Calculated properties

According to EV93, SbP5 (Cm) has a density of states within about 0.4 eV of the Fermi energy of 0.143 states/eV per atom.
According to DFT (PBEsol), TaIr3 (P63/mmc) has a density of states within about 0.4 eV of the Fermi energy of 0.393 states/eV per atom.
According to optB86b-vdW, Os4Ga (I4/m) has a density of states within about 0.4 eV of the Fermi energy of 0.976 states/eV per atom.
At the WC level, HfMn2Co2Zn (Imm2) (superlattice period 1 + 1) (remark: not the ground state) shows a density of states within about 0.4 eV of the Fermi energy of 1.066 states/eV per atom, a spin polarization around the Fermi energy of 8.51 % and a largest single-site spin moment (m_max) of 1.044 μ_B.
According to optPBE-vdW, BaSi2 (P6/mmm) has a density of states within about 0.4 eV of the Fermi energy of 0.567 states/eV per atom.
At the v2-sregTM level, LaYPt4Ga4 (P4mm) (superlattice period 1 + 1) shows a density of states within about 0.4 eV of the Fermi energy of 0.576 states/eV per atom.
At the DFT (PBEsol) level, Zr4Mn (I4/m) shows a density of states within about 0.4 eV of the Fermi energy of 1.144 states/eV per atom.
According to r2SCAN meta-GGA, CaPd2GeSi (P4/nmm) has a density of states within about 0.4 eV of the Fermi energy of 0.453 states/eV per atom.
At the r2SCAN meta-GGA level, PuIr3B2 (P6/mmm) shows a density of states within about 0.4 eV of the Fermi energy of 0.524 states/eV per atom, a spin polarization around the Fermi energy of 68.89 % and a largest single-site spin moment (m_max) of 5.291 μ_B.
According to TPSS, ordered Hf0.5Zr0.25Ti0.25Si (Pm) has a density of states within about 0.4 eV of the Fermi energy of 0.326 states/eV per atom.
At the r2SCAN meta-GGA level, V2SiGeO4 (R-3m) (1 + 1 superlattice) shows a density of states within about 0.4 eV of the Fermi energy of 0.593 states/eV per atom.
At the MS1 level, Mg4Y6AlZn (P2/m) (superlattice period 1 + 1) shows a density of states within about 0.4 eV of the Fermi energy of 0.836 states/eV per atom.
At the r2SCAN meta-GGA level, Hf2Sc4CuAu (Pmmm) (superlattice period 2 + 2) shows a density of states within about 0.4 eV of the Fermi energy of 1.066 states/eV per atom.
At the AM05 level, Li2LaYCu4P4 (P-3m1) (superlattice period 2 + 2) shows a density of states within about 0.4 eV of the Fermi energy of 0.104 states/eV per atom.
At the DFT (PBEsol) level, ScTiGa (P4/nmm) shows a density of states within about 0.4 eV of the Fermi energy of 1.124 states/eV per atom, a spin polarization around the Fermi energy of -1.69 % and a largest single-site spin moment (m_max) of 0.214 μ_B.
At the LDA+SOC level, VSi2 (I4/mmm) shows a density of states within about 0.4 eV of the Fermi energy of 0.431 states/eV per atom.